| Crystal | Symmetry | Functional | Remark | net magnetic moment μ [Bohr magnetons per atom] |
|---|---|---|---|---|
| AgSO4 | C2/c | DFT (r2SCAN) | - | 0.00 |
| KCrCl3 | Pnma | r²SCAN+rVV10 | - | 0.80 |
| KBaSb | P63/mmc | optB86b-vdW | - | 0.00 |
| Cs4SiTe4 | I-42m | DFT-PBE | - | 0.00 |
| InTaF6 | Fm-3m | DFT (r2SCAN) | - | 0.00 |
| CsWOF5 | Imm2 | r²SCAN+rVV10 | - | 0.00 |
| NaCa4(BO3)3 | Ama2 | DFT (r2SCAN) | - | 0.00 |
| As2Te2Se | R3m | r²SCAN+D4 | - | 0.00 |
| Na4ReN3 | Cc | DFT (r2SCAN) | - | 0.00 |
| LiTi3N | Pm-3m | DFT-PBE | - | 0.00 |
| LiCrH2 | C2/m | DFT (r2SCAN) | - | 0.00 |
| Ti5Mn2N2 | I4/mmm | DFT (r2SCAN) | the magnetic order is undecided | 0.00 |